Calculated properties

Crystal & Symmetry & Theory & Remark & Result \\
\hline
tetragonal Si$_{4}$C & I4$_{1}$/amd, no. 141 & GFN1-xTB (tight binding) & - & N(E) within ~0.4 eV of E$_{F}$ 0.127 states/eV per atom \\
MgYCo2Cu2 & Imm2 & LDA & doubtful: it includes the strain energy of another functional's geometry & formation energy per atom -0.2 eV atom⁻¹ \\